TiVO3 (space group R32), neutral Ti-on-V antisite, 40-atom cell
functional: DFT-PBEsol
total spin magnetic moment of the cell: 1 Bohr magnetons
largest local magnetic moment (spin contribution): 1.413 Bohr magnetons

zinc-blende BeTe, Be-site Ru (RuBe), 1 in 27
functional: DFT-PBEsol
remark: doubtful
total spin magnetic moment of the cell: 0.250 Bohr magnetons
largest local magnetic moment (spin contribution): 0.132 Bohr magnetons

NaIBr2 (space group P63/mmc), Br-site Te (TeBr), 1 in 16
functional: DFT-r2SCAN
total spin magnetic moment of the cell: 1 Bohr magnetons
largest local magnetic moment (spin contribution): 0.329 Bohr magnetons

ordered La2S0.5Se2.5 (space group Immm), neutral La vacancy (VLa) (next to 6 Se), 30-atom cell
functional: DFT (LDA)
remark: doubtful: the moment doesn't fit the electron count, so bands are partly filled on this k-mesh
total spin magnetic moment of the cell: 0.634 Bohr magnetons
largest local magnetic moment (spin contribution): 0.061 Bohr magnetons

TiS2 (space group I41/amd), Ti-site Re (ReTi), 1 in 8
functional: PBEsol+SOC
remark: doubtful: the moment doesn't fit the electron count, so bands are partly filled on this k-mesh
total spin magnetic moment of the cell: 0.845 Bohr magnetons
largest local magnetic moment (spin contribution): 0.462 Bohr magnetons
maximum magnitude of the site-projected orbital moment: 0.074 Bohr magnetons

Hf3SnS4Se4 (space group P3m1), S-site Sb (SbS) (site 2 of 4), 1 in 12
functional: rev-vdW-DF2
remark: doubtful
total spin magnetic moment of the cell: 0.106 Bohr magnetons
largest local magnetic moment (spin contribution): 0.017 Bohr magnetons

orthorhombic LaYO3 (space group Pnma), Y-site Ba (BaY), 25% Ba
functional: DFT (LDA)
total spin magnetic moment of the cell: 1 Bohr magnetons
largest local magnetic moment (spin contribution): 0.286 Bohr magnetons

Cs2CaSe2 (space group C2/c), As substituting for Se, 1 in 12
functional: DFT (LDA)
total spin magnetic moment of the cell: 1 Bohr magnetons
largest local magnetic moment (spin contribution): 0.782 Bohr magnetons